Within PBEsol on rescaled r2SCAN geometries, a suspended (111)-oriented film, 0.51 nm in thickness, of CoSi (space group P2$_1$3) (8-atomic-layer slab, asymmetrically terminated, top ending in Co and truncated 0.71 Å above the next Si layer) (remark: not checked against measurements) is found to have an excess energy with respect to bulk at 0 K of 0.685 eV atom⁻¹ and an excess energy normalized by the nominal surface area at 0 K of 2.63 J m⁻².
a shorted capacitor of polar (Pca21) Hf0.5Zr0.5O2 (001) between Ta-ended TaN(111) electrodes (6 cation planes thick, ordered alloy, rock-salt TaN strained to fit the film, abrupt single-domain model, polarization counted from cubic fluorite) was studied in r2SCAN+rVV10 (remark: not checked against measurements), where its mean out-of-plane polar cation–anion displacement δ$_z$ in the bulk crystal equals 0.29 Å.
Within r2SCAN with HSE06 band edges + a polaron self-interaction correction, carbon on the germanium site in rutile GeO$_2$ (space group P4$_2$/mnm) is found to have a ZPL of the conduction-band-to-defect transition (initial charge state +1) of 2.59 eV, a relaxation energy E$_{rel}$ (electron capture, initial charge +1) of 0.99 eV, an avg. phonon energy (e⁻ capture at q = +1) of 78 meV, a HR factor S, lower limit (e⁻ capture, charge state +1) of 12.8, a classical ΔE$_b$ for nonradiative electron capture at charge +1 of 0.65 eV and a 300 K emission peak width (FWHM) for capture of a CBM electron by the +1 charge state of 0.69 eV.
Within B2GP-PLYP-D3(BJ)//ωB97X-D3(BJ), electron-impact dissociative attachment of C$_6$HF$_5$ gas forming C$_6$F$_5$ and H⁻ (parent molecule: pentafluorobenzene) (remark: not checked against measurements) is found to have a thermochemical threshold at 0 K of 4.56 eV.
Al(CH$_3$CH(CH$_2$)CH$_3$)3Cl* + Ti(CH$_3$)Cl$_2$* → Al(CH$_3$CH(CH$_2$)CH$_3$)2Cl* + Ti(CH$_3$CH(CH$_2$)CH$_3$)(CH$_3$)Cl$_2$* on the Al-terminated Al$_3$Ti(110) surface was studied in harmonic transition-state theory on r2SCAN+rVV10//rev-vdW-DF2 (remark: the same calculation in rev-vdW-DF2 missed its lab check on barriers; may include the slab's own magnetism), where its base-10 logarithm of the per-site forward rate constant in s⁻¹ at 200 °C and unit coverages equals -0.3, its base-10 logarithm of the per-site forward rate constant in s⁻¹ at 300 °C and unit coverages equals 1.8 and its base-10 logarithm of the per-site forward rate constant in s⁻¹ at 400 °C and unit coverages equals 3.2.
Within r2SCAN on r2SCAN+rVV10 geometries, a surface N atom (bonded to 2 H and Hf, and to C of the adsorbate; 1.2 Å above the adsorbate-free surface's top heavy atom) beside intact adsorbed acetic acid on amino-functionalized (001) facet of monoclinic-phase HfO$_2$, carrying 3.8 NH$_2$ bridges and 3.8 OH bridges per nm² (adsorption density 0.95 nm⁻²) (remark: the surface is metastable, as it has a lower form; at best metastable, as a reacted form is lower; a bond of the surface opens) is found to have a Q$_{Bader}$ of N (ground state) of -1.19 e and a Q$_{Bader}$ of N (final state, incl. core-hole charge) of -1.24 e.
Within RPBE//rev-vdW-DF2, the reaction Ir(cyclo[C(CHCH3)CHCHCHCH])* → Ir* + cyclo[C(CHCH3)CHCHCHCH]* on Si-terminated IrSi(011) (axes b < a < c) (remark: the saddle is mainly another motion than the bond's breaking) is found to have an activation energy from the adsorbed reactant of 1.88 eV.
Within r2SCAN+rVV10, iPrOH adsorbed on amorphous SiO2 with 4.1 F per nm² (coverage 0.69 per nm², intact) (remark: not checked against measurements; one small patch, and a learned potential made the glass; the surface is metastable, as it has a lower form) is found to have an E$_{ad}$ (negative values indicate attraction to the surface) of -0.57 eV.